DFT results

We ran DFT-HSE06 on AcAlV2O8 in P-3m1, #164 and found that its theoretical energy band gap is 4.82 eV.